{"formula": "RuP3", "sg": "#2", "case": "(001) surface plane, P-terminated, with Ru beneath, from the bulk band edges", "xc": "r2SCAN", "ionization energy [eV]": 5.43}
{"formula": "alpha-PbO2-type GeO2", "case": "(001) surface plane, O-terminated, with Ge beneath, from the bulk band edges", "xc": "r2SCAN", "ionization energy [eV]": 8.08}
{"formula": "PdU2S4", "sg": "#43", "case": "(121) surface plane, U-terminated, with 3 S beneath, from the bulk band edges", "xc": "r2SCAN", "ionization energy [eV]": 4.28}
{"formula": "Ni2.167Co0.833V2O8", "sg": "#64", "case": "substitutionally disordered alloy", "xc": "r2SCAN+U", "volume [Å³/atom]": 10.8}